DFT results

formula, space group, method, remark, result
ZrNbMo, P4/nmm, r2SCAN+rVV10, the magnetic order is undecided, largest atomic moment 0.20 μB; magnetisation 0.09 T; size of the spin polarisation at Fermi level 1 %; lead of parallel spins over the best other order 0.0 meV per magnetic atom
RbHS3, P21, r2SCAN+rVV10, -, bulk modulus 16 GPa
Al4C2SeS, I-4, Boltzmann equation in r2SCAN, -, "share of the lattice thermal conductivity that is tunnelling between modes at 300 K by the Boltzmann equation in r2SCAN 0.29 %; ratio of the lattice thermal conductivity in r2SCAN at 300 K in the best direction to that in the worst 1.07; lattice thermal conductivity in r2SCAN at 300 K in the worst direction 32.61 W/(m K); mean width of the phonons, as a share of their frequency, in r2SCAN at 300 K 0.4 %; mean lattice thermal conductivity at 300 K by the Boltzmann equation in r2SCAN 33.40 W/(m K)"
Zn₃BeS₄, R3m, ensemble Monte Carlo (on r2SCAN's valleys corrected by HSE06), -, mean velocity of electrons over their first 50 nm at 100 kV/cm 1.73 10⁷ cm/s; drift velocity of electrons at 100 kV/cm 1.50 10⁷ cm/s
NaGaSi₂O₆ clinopyroxene, -, HSE06, -, magnetic moment 0.00 μB/atom
dinickel boride, I4/mcm, r2SCAN, -, shear modulus 114 GPa; Young's modulus 300 GPa
Sb₄TeSe₂, R3̄m, r2SCAN+D4, -, volume 29.7 Å³/atom
CdBeTe₂, I4̄2d, "AMSET without the carriers' screening of phonons (r2SCAN's bands fitted to HSE06's, with spin-orbit coupling)", -, Seebeck coefficient with 10¹⁹ electrons per cm³ at 900 K by AMSET -434 μV/K; rate at which polar phonons scatter electrons in the pure crystal at 900 K 163.2 per ps; share of polar phonons in the pure crystal's scattering of electrons at 900 K 87 %; conductivity with 10¹⁹ electrons per cm³ at 900 K by AMSET 32 S/cm